Calculated properties

We ran one-shot HSE06 on r2SCAN+rVV10 orbitals and geometries on a substrate-free ZrO<sub>2</sub> film with a thickness of 5 cation layers, cut parallel to the (111) plane of the polar Pca21 crystal (c-axis polarization, substitution of 2 Cl for one O on both sides of the slab (1 per side, cell area 46 Å²)) (remark: not checked against measurements; includes the effect of the field from its faces' net charge; it may have no barrier to the lower form; only metastable) and found that its slab excess energy over the bulk crystal and isolated HCl and H<sub>2</sub>O at 0 K, divided by the combined area of both faces is 0.656 J m⁻², its E − E<sub>ref</sub> (ref.: bulk monoclinic P21/c with isolated HCl and H<sub>2</sub>O at 0 K) is 249.6 meV per cation and its total-energy change per oxygen atom of the bare film replaced by 2 Cl, with uptake of HCl and release of H<sub>2</sub>O (exothermic if negative) is -1.685 eV. We ran HSE06 at r2SCAN's lattice on N on O's site next to N on O's site in monoclinic HfO2 (P21/c) (charge +1, at a 3-fold site of O, C1 symmetry) and found that its nitrogen–nitrogen bond distance in the defect centre is 1.360 Å. When an S vacancy with added 2 F near the interface of amorphous SiO2 on monolayer MoS2 (within 1L MoS<sub>2</sub>, 1.5 Å away from interface no. 1) is calculated with HSE06+D3(BJ) (remark: one site in one model; this method missed its lab check), the a<sub>iso</sub> (33S, atom with the most spin, q = +1) is 331.2 MHz. When tetragonal (P42/nmc) HfO2 with La on 12.5% of the cation sites and compensating vacancies on 3.12% of the O sites (clamped to the polar phase's (111) plane at +2% biaxial strain, in its own lowest orientation, one quasi-random Hf28La4O62 cell) is calculated with LDA (remark: the same calculation in r2SCAN+rVV10 missed its lab check; the tetragonal cell is distorted, and is tetragonal only on average), the mean static k value at fixed strain is 26.0, the static relative permittivity perpendicular to the film plane, strain held fixed, 4-fold axis inclined about 55° to the normal is 24.8, the lowest principal static dielectric constant at constant strain is 24.5, the ε<sub>2</sub>^S (static, ε<sub>1</sub>^S ≤ ε<sub>2</sub>^S ≤ ε<sub>3</sub>^S, principal values) is 24.9 and the maximum principal static dielectric constant, strain-clamped is 28.5.